Calculated properties

Q: What does r²SCAN+rVV10 give for CoPtSe4 (P2/m) (-1.5% [010] uniaxial strain)?
A: The D(E) averaged from about 0.2 eV below to about 0.2 eV above E_F is 0.305 states/eV per atom, the energy difference ΔE with respect to the unstrained lattice is 1.919 meV per atom and the longitudinal stress in uniaxial tension (+) or compression (−) is -2.062 GPa.

Q: What does DFT (r2SCAN) give for W7Cu (C2/m)?
A: The D(E) averaged from about 0.2 eV below to about 0.2 eV above E_F is 0.439 states/eV per atom.

Task: estimate the BEEF-vdW result for Mo3Al5 (Cmmm) (on the lattice of Ta3Al5).
Answer: D(E) averaged from about 0.2 eV below to about 0.2 eV above E_F 0.826 states/eV per atom

Q: What does hybrid DFT (HSE06) give for Ta2BeNb3 (R-3m)?
A: The D(E) averaged from about 0.2 eV below to about 0.2 eV above E_F is 0.603 states/eV per atom.

Task: estimate the hybrid DFT (HSE06) result for TaCr2Mn (F-43m) ((111) biaxial strain, ε = +2.4%).
Answer: D(E) averaged from about 0.2 eV below to about 0.2 eV above E_F 0.275 states/eV per atom, average v_F 2.810 10⁵ m/s, energy difference ΔE with respect to the unstrained lattice 15.29 meV per atom and average of the two in-plane principal stresses (tension taken as positive) 8.690 GPa

Task: estimate the DFT (r2SCAN) result for Hf2PtAl3 (Cmmm).
Answer: D(E) averaged from about 0.2 eV below to about 0.2 eV above E_F 0.471 states/eV per atom

Task: estimate the r²SCAN+SOC result for TaMo5 (Cmmm).
Answer: D(E) averaged from about 0.2 eV below to about 0.2 eV above E_F 0.479 states/eV per atom

Task: estimate the rev-vdW-DF2 result for Ag6Ga (C2/m).
Answer: D(E) averaged from about 0.2 eV below to about 0.2 eV above E_F 0.283 states/eV per atom

Task: estimate the SCAN result for Cu3S2 (R32) (with the lattice vectors of Pd3S2) (remark: doubtful: the average over energy may be far from the value at the Fermi level itself, and can even change the other way).
Answer: D(E) averaged from about 0.2 eV below to about 0.2 eV above E_F 1.016 states/eV per atom

Q: What does DFT (r2SCAN) give for PdSnTe (F-43m)?
A: The D(E) averaged from about 0.2 eV below to about 0.2 eV above E_F is 0.196 states/eV per atom and the average v_F is 3.993 10⁵ m/s.

Task: estimate the DFT-PBEsol result for ZrAuZn2 (F-43m).
Answer: D(E) averaged from about 0.2 eV below to about 0.2 eV above E_F 0.356 states/eV per atom, average v_F 6.354 10⁵ m/s, VRH shear modulus G 26.24 GPa, modulus of elasticity (Hill average) 73.86 GPa, c11 147.2 GPa and c12 125.3 GPa

Q: What does HSE12 give for BaNi2P2 (I4/mmm) (remark: doubtful: it relaxed to a cell whose proportions differ from the given one's by over 8%)?
A: The D(E) averaged from about 0.2 eV below to about 0.2 eV above E_F is 0.407 states/eV per atom.